First-principles data

Hf2Ti2O [#123] by MACE-MPA-0 (machine-learned potential) => E_f -1.09 eV atom⁻¹